Computed values

- BaGeO(TeO3)2 [C2]: r2SCAN+rVV10 net magnetic moment μ 0.00 Bohr magnetons per atom
- tetragonal HgSn2Ge4SiAs2 [I-4m2]: DFT (r2SCAN) net magnetic moment μ 0.00 Bohr magnetons per atom
- rhombohedral CaCd(CN2)2 [R-3m]: hybrid DFT (HSE06) net magnetic moment μ 0.00 Bohr magnetons per atom
- LiTaIrAl [F-43m]: hybrid DFT (HSE06) net magnetic moment μ 0.00 Bohr magnetons per atom
- tetragonal CuAlSi2As4 [I-42m]: DFT (r2SCAN) net magnetic moment μ 0.00 Bohr magnetons per atom
- rhombohedral MgTiN2 [R-3m]: DFT (r2SCAN) net magnetic moment μ 0.00 Bohr magnetons per atom
- Sc5Zr2NbP8 [R3m]: DFT (r2SCAN) net magnetic moment μ 0.00 Bohr magnetons per atom
- monoclinic LiPrO2 [P21/c]: DFT (r2SCAN) (remark: 4f moments left out) net magnetic moment μ 0.00 Bohr magnetons per atom
- Th2CF2 [P-3m1]: DFT (r2SCAN) net magnetic moment μ 0.00 Bohr magnetons per atom
- NaZnInMoN4 [Pc]: hybrid DFT (HSE06) net magnetic moment μ 0.00 Bohr magnetons per atom
- monoclinic Ba2CaSc2S6 [C2/c]: DFT (r2SCAN) net magnetic moment μ 0.00 Bohr magnetons per atom
- rhombohedral Ti5W3C8 [R-3m]: DFT (r2SCAN) net magnetic moment μ 0.00 Bohr magnetons per atom
- tetragonal TaRe2B [I-4]: DFT (r2SCAN) net magnetic moment μ 0.00 Bohr magnetons per atom
- zircon-type LuVO4 [I41/amd]: r2SCAN+U net magnetic moment μ 0.00 Bohr magnetons per atom
- monoclinic Mg2ZrAlB8 [Pm]: DFT (r2SCAN) net magnetic moment μ 0.00 Bohr magnetons per atom
- BaRuO4 [P21/c]: DFT (r2SCAN) net magnetic moment μ 0.00 Bohr magnetons per atom
- orthorhombic SiPN3 [Pna21]: DFT (r2SCAN) net magnetic moment μ 0.00 Bohr magnetons per atom
- monoclinic ordered PtSe0.25S0.75 [P2]: DFT (r2SCAN) net magnetic moment μ 0.00 Bohr magnetons per atom
- HgIn3C2 [Pmma]: DFT (r2SCAN) net magnetic moment μ 0.00 Bohr magnetons per atom
- monoclinic Lu2O3 [C2/m]: PBE0 net magnetic moment μ 0.00 Bohr magnetons per atom
- Dy4Mg2HfZrO12 [P-1]: r2SCAN+rVV10 (remark: 4f moments left out) net magnetic moment μ 0.00 Bohr magnetons per atom
- orthorhombic (OF2)(CF4) [Cmc21]: HSE06+D3 net magnetic moment μ 0.00 Bohr magnetons per atom
- cubic Fe2CoIr [Fm-3m]: DFT (r2SCAN) net magnetic moment μ 2.31 Bohr magnetons per atom
- tetragonal BaOs2B2 [I4/mmm]: DFT (r2SCAN) (remark: the magnetic order is undecided) net magnetic moment μ 0.06 Bohr magnetons per atom